Computed values

1. trigonal BiC₆F₃ (space group P3m1): r2SCAN+rVV10 density 4.60 g/cm³, signed distance to the hull of all other phases (positive above) 84 meV atom⁻¹, energy of cohesion 6.13 eV/atom
2. hexagonal LiYGe (space group P6̄2m): r2SCAN meta-GGA density 4.56 g/cm³, signed distance to the hull of all other phases (positive above) -88 meV atom⁻¹, energy of cohesion 4.01 eV/atom, density of states at the Fermi energy 0.04 per eV per atom
3. NaMnPO4 (space group R-3): r2SCAN+U density 3.11 g/cm³; vs experiment: NaMnPO4 (natrophilite, Pnma): density = 3.41 g/cm³ (natural mineral)
4. hexagonal thallium monofluoride (space group P6₃/mmc): r2SCAN+rVV10 density 7.41 g/cm³, signed distance to the hull of all other phases (positive above) 137 meV atom⁻¹, energy of cohesion 3.37 eV/atom; vs experiment: TlF (Pbcm): density = 8.23 g/cm³ (277 K), cohesive energy = 582 kJ/mol (heats of formation)
5. BaPdBi (space group Pnma): r2SCAN meta-GGA density 8.68 g/cm³, signed distance to the hull of all other phases (positive above) 49 meV atom⁻¹, energy of cohesion 3.61 eV/atom, density of states at the Fermi energy 0.80 per eV per atom
6. tetragonal FeV₂Se₄ (space group I4₁md): r2SCAN+rVV10 density 5.41 g/cm³, signed distance to the hull of all other phases (positive above) 52 meV atom⁻¹, energy of cohesion 4.43 eV/atom
7. LiV2O4 (space group P2/m): r2SCAN+U density 3.95 g/cm³, signed distance to the hull of all other phases (positive above) 90 meV atom⁻¹
8. tetragonal Li₂LaAlO₄ (space group I4̄2m): r2SCAN meta-GGA density 4.50 g/cm³, signed distance to the hull of all other phases (positive above) 23 meV atom⁻¹, energy of cohesion 5.75 eV/atom
9. VMoRe2 (space group Fm-3m), no spin: r2SCAN meta-GGA density 14.82 g/cm³, energy of cohesion 6.53 eV/atom, density of states at the Fermi energy 0.88 per eV per atom
10. monoclinic tricalcium tellurate (space group P2₁/c): r2SCAN meta-GGA density 4.40 g/cm³, signed distance to the hull of all other phases (positive above) -72 meV atom⁻¹, energy of cohesion 5.17 eV/atom
11. monoclinic Cs₃CoO₄ (space group C2/m): r2SCAN+U density 4.51 g/cm³
12. orthorhombic Lu₅IrPb₂ (space group Ima2): r2SCAN meta-GGA density 11.95 g/cm³, signed distance to the hull of all other phases (positive above) 55 meV atom⁻¹, energy of cohesion 4.96 eV/atom, density of states at the Fermi energy 0.52 per eV per atom
13. trigonal EuTiNb₂N₄ (space group P3̄m1): HSE06 hybrid DFT density 8.17 g/cm³
14. orthorhombic LaPd₂Ga (space group Cmcm): r2SCAN meta-GGA density 8.80 g/cm³, signed distance to the hull of all other phases (positive above) 54 meV atom⁻¹, energy of cohesion 4.59 eV/atom, density of states at the Fermi energy 0.48 per eV per atom
15. rhombohedral BaSn₄AsTe₄ (space group R3̄m): r2SCAN meta-GGA density 6.12 g/cm³, signed distance to the hull of all other phases (positive above) 94 meV atom⁻¹, energy of cohesion 3.21 eV/atom, density of states at the Fermi energy 0.34 per eV per atom
16. ZnCN2 (space group P63/mmc): r2SCAN+D4 density 4.17 g/cm³